Simulation summary

niobium phosphide in No. 109; RPBE on rescaled r2SCAN geometries (remark: not checked against measurements); ballistic conductance per cross-sectional area of the bulk crystal for [100] transport at room temperature 0.0620 ×10¹⁵ S/m²
rhodium aluminide in No. 221; RPBE on rescaled r2SCAN geometries (remark: not checked against measurements); ballistic conductance per cross-sectional area of the bulk crystal for [110] transport at room temperature 0.420 ×10¹⁵ S/m²